Simulation summary

Compound; Space group; Functional; Result
Sr2AgIn3; P3m1; DFT-r2SCAN; "crystal density 5.90 g/cm^3; formation energy with respect to competing phases 53 meV/atom; cohesive energy of the solid 2.76 eV per atom; electronic DOS g(EF) 0.54 per eV per atom"
Li4AlCr3O8; No. 10; r2SCAN+U; "crystal density 4.11 g/cm^3; formation energy with respect to competing phases 2 meV/atom"
LaHf2F11; No. 72; r2SCAN+rVV10; "crystal density 5.42 g/cm^3; formation energy with respect to competing phases 35 meV/atom; cohesive energy of the solid 6.16 eV per atom"
GaTi3N2; No. 194; DFT-r2SCAN; "crystal density 5.68 g/cm^3; formation energy with respect to competing phases 21 meV/atom; cohesive energy of the solid 5.93 eV per atom; electronic DOS g(EF) 0.58 per eV per atom"